DFT results

At the HSE03 level, Zr$_2$NiPt (Pmc2$_1$, No. 26) shows a density of states within about 0.4 eV of the Fermi energy of 0.650 states/eV per atom.
At the DFT-PBEsol level, Zn substituting for Ga in FePt9Ga2 (P4/mmm) (1 in 8) (remark: not the ground state) shows a density of states within about 0.4 eV of the Fermi energy of 0.711 states/eV per atom, an electron spin polarization in an energy window around E$_F$ of -0.52 %, a net spin magnetisation per cell of 18.36 Bohr magnetons and a largest local magnetic moment (spin contribution) of 3.356 Bohr magnetons.